According to HISS+SOC, a film, in (10-10) orientation, of Ge2LaMgPd2 (about 8 Å thick (on the ordered crystal's own axes), with Ni for the outermost Pd) has a DOS near EF (about ±0.2 eV) of 0.400 states/eV per atom.
According to DFT (LDA), the (100) surface of SrPt2SnAs (P21/m) (9.1 Å film) has a DOS near EF (about ±0.2 eV) of 0.548 states/eV per atom.
At the HSEsol level, the (0001) surface of Ca3Sn (P63/m) (11.0 Å film) shows a DOS near EF (about ±0.2 eV) of 0.614 states/eV per atom.
At the DFT-PBEsol level, a (11-20)-oriented surface of trigonal AgAu2Ga2Sc (P-3m1) (4.4 Å film) shows a DOS near EF (about ±0.2 eV) of 0.620 states/eV per atom.
According to DFT-PBEsol, a (10-10)-oriented surface of hexagonal CrGeTa (P-62m) (5.8 Å film) has a DOS near EF (about ±0.2 eV) of 0.706 states/eV per atom, a near-EF spin polarization of -17.03 % and a maximum spin magnetic moment on a single atom of 1.978 μ_B.
According to DFT-r2SCAN, a (0001)-oriented surface of hexagonal InPd3 (P63/mmc) (11.3 Å film) (remark: doubtful) has a DOS near EF (about ±0.2 eV) of 0.677 states/eV per atom.
At the vdW-DF2 level, tetragonal Ag3La5 (P4/mmm) shows a DOS near EF (about ±0.2 eV) of 1.339 states/eV per atom.
According to DFT-HSE06, a (010)-oriented surface of orthorhombic AsNiSc2 (Amm2) (3.7 Å film) has a DOS near EF (about ±0.2 eV) of 0.711 states/eV per atom.
According to MVS, a (010)-oriented surface of orthorhombic Rh2Ta (Cmmm) (6.0 Å film) has a DOS near EF (about ±0.2 eV) of 0.502 states/eV per atom.
According to DFT-HSE06, trigonal Bi2La3Se (P-3m1) has a DOS near EF (about ±0.2 eV) of 0.294 states/eV per atom.
According to DFT (LDA), the (110) surface of AgSn4Se5 (I4/m) (13.0 Å film) has a DOS near EF (about ±0.2 eV) of 0.357 states/eV per atom.
According to DFT-PBEsol, the (0001) surface of TaRh3 (R-3m) (11.0 Å film) has a DOS near EF (about ±0.2 eV) of 0.966 states/eV per atom.
At the DFT-PBEsol level, a (110)-oriented surface of tetragonal AuFe2Pd3 (P4/mmm) (5.8 Å film) (remark: doubtful) shows a DOS near EF (about ±0.2 eV) of 0.804 states/eV per atom and a near-EF spin polarization of -52.55 %.
According to DFT-PBEsol, a (010)-oriented surface of orthorhombic BW3 (Cmcm) (9.2 Å film) has a DOS near EF (about ±0.2 eV) of 0.613 states/eV per atom.
According to v2-sregTM, orthorhombic B4CrW3 (Imm2) has a DOS near EF (about ±0.2 eV) of 0.422 states/eV per atom.
According to HSEsol, the (11-20) surface of Co3PtNi2 (P3m1) (3.8 Å film) (remark: doubtful: the run may have ended in a false, metastable or unconverged electronic or spin state) has a DOS near EF (about ±0.2 eV) of 0.173 states/eV per atom and a near-EF spin polarization of 56.14 %.
According to r²SCAN+rVV10, the (101) surface of Ta4CoP (P4/mcc) (3.8 Å film) has a DOS near EF (about ±0.2 eV) of 0.921 states/eV per atom.
According to DFT-HSE06, a (100)-oriented surface of monoclinic CuGaPt4 (C2/m) (16.5 Å film) has a DOS near EF (about ±0.2 eV) of 0.394 states/eV per atom.
At the HSE12 level, a film, in (100) orientation, of Ag2Pd5Sc (about 8 Å thick ({110} on the underlying tetragonal axes), with Cu for the outermost Ag) shows a DOS near EF (about ±0.2 eV) of 0.224 states/eV per atom.
According to r²SCAN+rVV10, tetragonal CrIr5V4 (P4/mmm) has a DOS near EF (about ±0.2 eV) of 0.999 states/eV per atom.
According to DFT-PBEsol, a (11-20)-oriented surface of rhombohedral AlCu4Ni2 (R3m) (6.4 Å film) (remark: doubtful) has a DOS near EF (about ±0.2 eV) of 0.768 states/eV per atom and a maximum spin magnetic moment on a single atom of 0.436 μ_B.
According to SG4, a (001)-oriented surface of monoclinic Ga2Hf2Pt (C2/m) (8.6 Å film) has a DOS near EF (about ±0.2 eV) of 0.629 states/eV per atom.
According to vdW-DF3-opt2, a (100)-oriented surface of tetragonal Au2BaSn2 (P4/nmm) (9.5 Å film) has a DOS near EF (about ±0.2 eV) of 0.563 states/eV per atom.
According to DFT-r2SCAN, a (100)-oriented surface of tetragonal Ag3BaSn (I4mm) (5.0 Å film) has a DOS near EF (about ±0.2 eV) of 0.535 states/eV per atom.